Simulation summary

Calculations on Ce2SiBr2 [No. 166] with r2SCAN+rVV10 yield a m_e* (∥ ab) of 0.36 m₀ and an electron mass parallel to the c-axis of 43 m₀.